Computed values

cubic MgFeRhPt (space group F4̄3m, no. 216) | r²SCAN | Fermi-level density of states g(EF) in the presence of SOC 0.66 per eV per atom | SOC-corrected cohesive energy 4.66 eV/atom
tetragonal V₂Mo₃Ru (space group I4₁/amd, no. 141) | r²SCAN | distance between nearest molybdenum atoms 2.63 Å | V–Mo nearest-neighbor distance 2.64 Å | V–Ru nearest-neighbor distance 2.66 Å
Ti5WAl2 (space group I4/mmm) | r²SCAN | 3d orbital population per Ti atom (occupied states) 2.9 | occupied Ti 3d band center relative to the Fermi level -1.36 eV | 5d orbital population per W atom (occupied states) 5.2 | occupied W 5d band center relative to the Fermi level -1.65 eV | 3p orbital population per Al atom (occupied states) 2.5 | occupied Al 3p band center relative to the Fermi level -2.51 eV
chalcopyrite magnesium germanium phosphide | r2SCAN+SOC | spin-splitting energy ΔE (VB) 0.00 meV | conduction-electron spin splitting 0.00 meV | conduction band spin splitting parameter αc 0.05 eV Å
monoclinic C₁₉H₁₆BrNO (space group P2₁, no. 4) | r²SCAN | Eg (r2SCAN, no SOC) 2.06 eV
orthorhombic WO₂Cl₂ (tungsten dichloride dioxide) (space group Pmc2₁, no. 26) | r2SCAN+rVV10 | m*e (∥ layers) 0.50 mₑ | n-type DOS effective mass 1.9 mₑ | effective density of states in the conduction band at 300 K 6.8e+19 per cm³ | energy offset of the second conduction band from the first 0.19 eV | effective mass (holes) 2.4 mₑ | hole effective mass parallel to the layers 2.3 mₑ
GaCrRuO6 (space group P42nm) | HSE | calculated min. direct gap 1.90 eV
CeCu3Cl8 (space group C2/m) | HSE | calculated spin-resolved band gap (one channel) 5.51 eV